First-principles data

Compound; Space group; Method; Result
orthorhombic YCuS2; Pnma; r2SCAN meta-GGA; "bulk over shear modulus 2.43; longitudinal sound speed 5.25 km/s; transverse sound speed 2.71 km/s; mean sound speed 3.03 km/s; Debye temperature 329 K; minimum lattice thermal conductivity 0.79 W/(m K)"
tetragonal Y2SnGe2; P4/mbm; r2SCAN meta-GGA; "states at the Fermi level per eV per atom of its element (Y 4d) 0.49; states at the Fermi level per eV per atom of its element (Sn 5s) 0.064; states at the Fermi level per eV per atom of its element (Sn 5p) 0.32; states at the Fermi level per eV per atom of its element (Ge 4s) 0.050; states at the Fermi level per eV per atom of its element (Ge 4p) 0.17"